Q: What does PET-OMAD-S (machine-learned potential) give for NbTaO5 in Pmm2, no. 25 (-3% uniaxial strain along [001], other dimensions held)?
A: The energy relative to the unstrained structure is 16.21 meV atom⁻¹ and the uniaxial stress (tension positive) is -13.84 GPa.